DFT results

ωB97M-V//r2SCAN+rVV10 run on amorphous SiO2 with 4.1 OH/nm², HfCl4 adsorbed on a full inhibitor layer of CF3COOH (bound by CF3COOH + OH* → C2O2F3* + H2O; 3.4 per nm²), less one molecule per cell,, 1.45 nm² cell (remark: not checked against measurements; one patch of a glass that a learned potential made; the slab has a lower form) finished: non-dissociative adsorption energy (negative if bound) = -1.05 eV